DFT (PBEsol) gives Fe5Ge2 (space group Ibam) (+2% biaxial strain in the (001) plane, other dimensions held) a magnetic moment per atom of 1.38 μB per atom.

r2SCAN meta-GGA gives LaHfNO2 (space group Pmma) (at 7.5 GPa) a directional harmonic mean hole mass ⟨1/m_h*⟩⁻¹ of 0.625 m_e.

DFT (PBEsol) gives Al6BSb7 (space group R3m, no. 160) a V/N of 27.8 A^3/atom.

HISS gives HfMo3C2N2 (space group R-3m, no. 166) (remark: doubtful: it relaxed to a cell whose proportions differ from the given one's by over 8%) a calculated electronic band gap of 0.00 eV.